First-principles data

r²SCAN predicts that Mg6InBi [P4/mmm, No. 123] has an average volume per atom of 23.0 Å³ per atom.
r²SCAN predicts that FeCo2 [Cmcm] has an average volume per atom of 11.2 Å³ per atom.
r²SCAN+rVV10 gives RbNaGa2Br8 [R-3, No. 148] an average volume per atom of 31.5 Å³ per atom.
r²SCAN predicts that YbIn2S4 [Cccm, No. 66] has an average volume per atom of 23.9 Å³ per atom.
r²SCAN+rVV10 gives Y3PTe2 [P-3m1] an average volume per atom of 26.8 Å³ per atom.
r²SCAN gives ScMg4Pt15 [P4/mmm, No. 123] an average volume per atom of 15.3 Å³ per atom.
r²SCAN+rVV10 gives C22H32CdN12O10 [P-1] an average volume per atom of 8.8 Å³ per atom.
r²SCAN+rVV10 predicts that Fr3InBi2 [Ibam, No. 72] has an average volume per atom of 50.5 Å³ per atom.
r²SCAN predicts that Ti2TaMo [Immm, No. 71] has an average volume per atom of 16.8 Å³ per atom.
r²SCAN gives BaMgAlSn2 [I-4m2] an average volume per atom of 28.4 Å³ per atom.
r²SCAN predicts that ZrPtCuZn [F-43m, No. 216] has an average volume per atom of 15.7 Å³ per atom.
r²SCAN predicts that Sr3Au3Al [C2/m, No. 12] has an average volume per atom of 27.5 Å³ per atom.
r²SCAN gives Ag3Zn7Al [P3m1] an average volume per atom of 16.0 Å³ per atom.
r²SCAN gives NiRhCu [P21/m, No. 11] an average volume per atom of 12.1 Å³ per atom.
r²SCAN+rVV10 gives NiN2Se2 [C2/m, No. 12] an average volume per atom of 19.9 Å³ per atom.
r²SCAN predicts that MgAu2 [I4/mmm, No. 139] has an average volume per atom of 17.6 Å³ per atom.